DFT (r2SCAN) run on NbTaW2 (No. 225), (110)-oriented surface, d_slab = 4.5 Å finished: DOS near E_F (about ±0.2 eV) = 1.232 states/eV per atom
DFT (LDA) run on Al6Rh5Ru (No. 71), (001)-oriented surface, d_slab = 18.9 Å finished: DOS near E_F (about ±0.2 eV) = 0.280 states/eV per atom
DFT (PBEsol) run on BaGa2Mg3 (No. 12), (110)-oriented surface, d_slab = 8.8 Å finished: DOS near E_F (about ±0.2 eV) = 0.658 states/eV per atom
DFT (LDA) run on tetragonal IrV, (101)-oriented surface, d_slab = 4.4 Å (remark: doubtful) finished: DOS near E_F (about ±0.2 eV) = 1.256 states/eV per atom
TM run on YAuAgIn (F-43m), (110) surface, 7.3 Å film finished: DOS near E_F (about ±0.2 eV) = 0.668 states/eV per atom
hybrid DFT (HSE06) run on Mn5ZnGa2 (I4/mmm), (100) surface, 9.4 Å film finished: DOS near E_F (about ±0.2 eV) = 0.332 states/eV per atom, spin polarization ratio near the Fermi energy = -28.98 %, maximum local spin moment = 3.977 μ_B
DFT (LDA) run on Al3NiSc3Si2 (No. 189), (10-10)-oriented surface, d_slab = 22.7 Å finished: DOS near E_F (about ±0.2 eV) = 0.432 states/eV per atom
r²SCAN+rVV10+SOC run on HfS2Se2Ta (No. 12), 2D sheet, 4-layer-thick film finished: DOS near E_F (about ±0.2 eV) = 0.393 states/eV per atom
DFT (r2SCAN) run on N3Y4 (No. 166), (11-20)-oriented surface, d_slab = 6.9 Å finished: DOS near E_F (about ±0.2 eV) = 0.746 states/eV per atom
r²SCAN+SOC run on Ti3Te4 (C2/m), (110) surface, 10.7 Å film finished: DOS near E_F (about ±0.2 eV) = 0.706 states/eV per atom
DFT (r2SCAN) run on HfPt2ScSr (No. 119), (100)-oriented surface, d_slab = 9.1 Å finished: DOS near E_F (about ±0.2 eV) = 1.062 states/eV per atom
BEEF-vdW run on CoCu3In6 (No. 156), (11-20)-oriented surface, d_slab = 8.9 Å (remark: doubtful) finished: DOS near E_F (about ±0.2 eV) = 0.409 states/eV per atom